First-principles data

Crystal	Symmetry	Case	Functional	Remark	Result
SrBiO₃	C2/m	-	TASK	-	50th-percentile optical transition energy 4.243 eV
Sr₂SnF₈	C2/m	-	HLE17	-	50th-percentile optical transition energy 14.82 eV
Ga2AlN2P	Imm2	-0.5% biaxial strain in the (010) plane	r²SCAN	-	50th-percentile optical transition energy 6.372 eV; energy relative to the unstrained structure 0.686 meV/atom; half-trace of the in-plane stress tensor (compression negative) -1.524 GPa
double perovskite Ba2YSbO6	Fm-3m	-	r²SCAN	-	50th-percentile optical transition energy 9.622 eV
MgCd2SnO4	Imm2	-	mBEEF	-	50th-percentile optical transition energy 4.356 eV
silver aluminum selenide (AgAlSe₂)	P-4m2	biaxially strained by -3% in the (001) plane	r²SCAN	-	50th-percentile optical transition energy 5.973 eV; energy relative to the unstrained structure 9.969 meV/atom; half-trace of the in-plane stress tensor (compression negative) -2.216 GPa
O	P42/mnm	at 4 GPa	sX-LDA	doubtful: the result may have an error that comes from the set-up or the analysis	50th-percentile optical transition energy 19.56 eV
BN	F-43m	+3.6% shear strain between [110] and [001]	r²SCAN	-	50th-percentile optical transition energy 13.05 eV; energy relative to the unstrained structure 11.11 meV/atom; shear stress τ 16.76 GPa
Na₂HgSiSSe₃	Cm	in the unit cell of Ag₂HgSiSSe₃	r²SCAN	-	50th-percentile optical transition energy 5.484 eV
ordered CuIn₀.₅Al₀.₅Se₂	Fmm2	-	HSE	-	50th-percentile optical transition energy 5.658 eV
MgAl₂SnO₆	P-3m1	-	r2SCAN+D3(BJ)	-	50th-percentile optical transition energy 10.77 eV
tetragonal WO3	P4/ncc	-0.75% uniaxial strain along [001]	GGA-PBEsol	-	50th-percentile optical transition energy 4.286 eV; longitudinal stress in uniaxial tension (+) or compression (−) -1.663 GPa
YInCO	P63mc	-	HSE06+BSE	-	50th-percentile optical transition energy 4.809 eV
La₂CdO₄	Cmce	in the unit cell of La₂CuO₄	GGA-PBEsol	-	50th-percentile optical transition energy 8.010 eV
B₃N₂P	Fmm2	1 GPa	rev-vdW-DF2	-	50th-percentile optical transition energy 4.160 eV
MgPb₃S₂SeTe	I4mm	-	TPSS	-	50th-percentile optical transition energy 2.954 eV